Simulation summary

InSb [Pa-3], (001) surface, 7.9 Å film
functional: r2SCAN meta-GGA
conduction band minimum below the vacuum level: 3.9 eV
experiment: InSb (zincblende, F-43m): electron affinity = 4.59 eV (298 K)

MnC2O6 [P21/c], two-dimensional crystal, 2 monolayers
functional: PBE+D3(BJ)
conduction band minimum below the vacuum level: 6.7 eV

(010)-oriented Ge$_{3}$STe$_{2}$ surface [#8], slab thickness = 8.1 Å
functional: HSE06 hybrid DFT
conduction band minimum below the vacuum level: 3.9 eV

(11$\bar{2}$0)-oriented CuAgBr$_{2}$ surface [#160], slab thickness = 8.1 Å
functional: DFT (PBEsol)
conduction band minimum below the vacuum level: 4.3 eV

SnCrTe$_{3}$, 2D form
functional: DFT (PBEsol)
conduction band minimum below the vacuum level: 4.7 eV

cesium hexafluorobismuthate (CsBiF$_{6}$), (11$\bar{2}$0)-oriented slab, about 8 Å thick, with chlorine in place of the outermost fluorine
functional: DFT (PBEsol)
conduction band minimum below the vacuum level: 5.9 eV

(10$\bar{1}$0)-oriented hexagonal zinc(II) sulfide surface, slab thickness = 9.8 Å
functional: WC
conduction band minimum below the vacuum level: 3.6 eV
experiment: ZnS (cubic, F-43m): electron affinity = 3.9 eV (298 K)